1. Sn2Pb2Se3S in I4/mmm: PET-OMAD-S (machine-learned potential) atomic volume 26.7 Å³ per atom
2. NbTaNa2O6 in Fm-3m: MACE-MPA-0 (machine-learned potential) atomic volume 12.8 Å³ per atom